Calculations on the BeTe(001)/Cr interface with r2SCAN with HSE06 band edges (remark: this method failed a lab check: a barrier's change between two contacts on one III–V crystal; this method failed a lab check: a barrier's change between two nitrides or other such compounds on Si or Ge) yield a Schottky barrier Φn of 2.32 eV and a Schottky barrier Φp of 0.09 eV.

With r2SCAN+rVV10 with HSE06 band edges, we obtain for the MAX-phase V2GaC(10-10)/cubic InAs(110) contact (remark: this method failed a lab check: a barrier's change between two metals on one substrate) a Schottky barrier Φn of -0.43 eV and a Schottky barrier Φp of 0.73 eV.

Calculations on the AlN(000-1)/Sc5Si3 interface with r2SCAN with HSE06 band edges (remark: this method failed its lab check) yield a Schottky barrier Φn of 2.63 eV and a Schottky barrier Φp of 2.98 eV.

With HSE06, we obtain for Se_As at the Ag(110)/GaAs(110) interface (2.2 x 10^14 cm^-2) (remark: a lone dopant may differ; an idealized interface; the same calculation in r2SCAN failed its lab check on Si and Ge) a barrier height for electrons (ΦB,n) of 0.79 eV and a hole barrier height of 0.56 eV.

Calculations on the InAlAs2(001)/Ni3Ge interface with r2SCAN with HSE06 band edges (remark: this method failed its lab check) yield a Schottky barrier Φn of 0.53 eV and a Schottky barrier Φp of 0.83 eV.

With r2SCAN+rVV10 with HSE06 band edges, we obtain for the tetragonal ZrSiS(001)/columbite CaNb2O6(010) contact (remark: this method failed a lab check: a barrier's change between two metals on one substrate) a Schottky barrier Φn of 0.88 eV and a Schottky barrier Φp of 4.41 eV.

Calculations on Pt2Si on InAlP2(110) with r2SCAN with HSE06 band edges (remark: this method failed a lab check: a barrier's change between two contacts on one III–V crystal; this method failed a lab check: a barrier's change between two nitrides or other such compounds on Si or Ge) yield a Schottky barrier Φn of 1.04 eV and a Schottky barrier Φp of 1.19 eV.

Calculations on the 3C-SiC(100)/CrSi interface with r2SCAN with HSE06 band edges (remark: this method failed its lab check) yield a Schottky barrier Φn of 0.29 eV and a Schottky barrier Φp of 1.94 eV.

Calculations on the SiGe(110)/Pb interface with r2SCAN with HSE06 band edges yield a Schottky barrier Φn of 0.85 eV and a Schottky barrier Φp of 0.18 eV.

Calculations on P63/mmc TiSe(10-10) on P21/c CaTiSiO5(100) with r2SCAN+rVV10 with HSE06 band edges (remark: this method failed a lab check: a barrier's change between two metals on one substrate) yield a Schottky barrier Φn of 0.40 eV and a Schottky barrier Φp of 4.34 eV.

Calculations on P substituting for Si at the Er3Si5(11-21)/Si(001) interface (1.69 x 10^14 cm^-2) with HSE06 (remark: a lone dopant may differ; an idealized interface; the same calculation in r2SCAN failed its lab check) yield a barrier height for electrons (ΦB,n) of 0.73 eV and a hole barrier height of 0.42 eV.

Calculations on a film of CuAu(101) on SrO-terminated cubic perovskite-type SrTiO3(001) with r2SCAN+rVV10 with HSE06 band edges yield a Schottky barrier Φn of 1.55 eV.

With r2SCAN with hybrid band edges, we obtain for amorphous PrScO3 on GaN (remark: a learned potential made the glass; this method failed a lab check: barrier for electrons; 4f levels left out) a conduction band offset (barrier for electrons) of 1.521 eV.

Calculations on the 4H-SiC(000-1)/Ti2Pd3 interface with r2SCAN with HSE06 band edges (remark: this method failed its lab check) yield a Schottky barrier Φn of 1.42 eV and a Schottky barrier Φp of 1.72 eV.

Calculations on the Si(110)/Nb3Ga2 interface with r2SCAN with HSE06 band edges (remark: this method failed its lab check) yield a Schottky barrier Φn of 0.28 eV and a Schottky barrier Φp of 0.84 eV.

With r2SCAN with HSE06 band edges, we obtain for VPt on β-Ga2O3(100) (remark: this method failed its lab check) a Schottky barrier Φn of 0.43 eV and a Schottky barrier Φp of 3.76 eV.

Calculations on the Si(111)/WSi2 interface, with Mo segregated at the interface with r2SCAN with HSE06 band edges (remark: this method failed its lab check) yield a Schottky barrier Φn of 0.57 eV and a Schottky barrier Φp of 0.55 eV.

Calculations on the SiGe(110)/Pd3B interface with r2SCAN with HSE06 band edges (remark: this method failed its lab check) yield a Schottky barrier Φn of 0.72 eV and a Schottky barrier Φp of 0.32 eV.

Calculations on the BAs(001)/Ti3Pt interface with r2SCAN with HSE06 band edges (remark: this method failed its lab check) yield a Schottky barrier Φn of 0.94 eV and a Schottky barrier Φp of 0.82 eV.

With r2SCAN with HSE06 band edges, we obtain for the SiGe(100)/CaAg interface (remark: this method failed its lab check) a Schottky barrier Φn of 0.35 eV and a Schottky barrier Φp of 0.68 eV.

With r2SCAN with hybrid band edges, we obtain for Al2Zr2O7 in contact with 3C-SiC (remark: a learned potential made the glass; this method failed its lab check) a conduction band offset (barrier for electrons) of 2.325 eV and a valence band offset (barrier for holes) of 1.788 eV.

Calculations on the α-Ti3AlC2(0001)/orthorhombic BaPbO3(110) contact with r2SCAN+rVV10 with HSE06 band edges (remark: this method failed a lab check: a barrier's change between two metals on one substrate) yield a Schottky barrier Φn of -1.32 eV and a Schottky barrier Φp of 1.84 eV.

With r2SCAN+rVV10 with HSE06 band edges, we obtain for the tetragonal NbP(101)/monoclinic SrBi2O4(100) contact (remark: this method failed a lab check: a barrier's change between two metals on one substrate) a Schottky barrier Φn of 0.82 eV and a Schottky barrier Φp of 2.71 eV.

With r2SCAN with HSE06 band edges, we obtain for W5Si3 on Ge(111) a Schottky barrier Φn of 0.59 eV and a Schottky barrier Φp of 0.07 eV.

Calculations on the tetragonal MnIr(110)/zinc-blende BeTe(110) contact with r2SCAN+rVV10 with HSE06 band edges (remark: this method failed a lab check: a barrier's change between two metals on one substrate) yield a Schottky barrier Φn of 1.37 eV and a Schottky barrier Φp of 1.01 eV.

With r2SCAN+rVV10 with HSE06 band edges, we obtain for Re(10-10)/MoS2 monolayer (remark: this method failed a lab check: a barrier's change between two contacts, against spectra) a Schottky barrier Φn of 0.671 eV and a Schottky barrier Φp of 1.406 eV.

With r2SCAN with HSE06 band edges, we obtain for the ZnO(0001)/Co interface (remark: this method failed its lab check) a Schottky barrier Φn of 0.73 eV and a Schottky barrier Φp of 1.77 eV.

Calculations on Lu0.6Hf0.4O1.24N0.31 in contact with Ge7Sn with r2SCAN with hybrid band edges (remark: a learned potential made the glass; this method failed its lab check) yield a conduction band offset (barrier for electrons) of 2.989 eV and a valence band offset (barrier for holes) of 1.572 eV.

Calculations on the bcc W(110)/cubic LaN(100) contact with r2SCAN+rVV10 with HSE06 band edges (remark: this method failed a lab check: a barrier's change between two metals on one substrate) yield a Schottky barrier Φn of -0.61 eV and a Schottky barrier Φp of 1.25 eV.

With r2SCAN with HSE06 band edges, we obtain for the GaN(10-10)/TaPd2 interface (remark: this method failed its lab check) a Schottky barrier Φn of 0.88 eV and a Schottky barrier Φp of 2.28 eV.

With r2SCAN with HSE06 band edges, we obtain for the AlGaN2(10-10)/Pb interface (remark: this method failed its lab check) a Schottky barrier Φn of 2.17 eV and a Schottky barrier Φp of 2.02 eV.

With r2SCAN+rVV10 with HSE06 band edges, we obtain for the cubic TiIr3(110)/perovskite LaRhO3(100) contact (remark: this method failed a lab check: a barrier's change between two metals on one substrate) a Schottky barrier Φn of 1.14 eV and a Schottky barrier Φp of 1.00 eV.